Calculated properties

Compound  Space group  Theory  Average volume per atom [Å³ per atom]
InNbF6  R-3  r²SCAN+U  18.9
AgH3SO5  P1  r2SCAN meta-GGA  12.2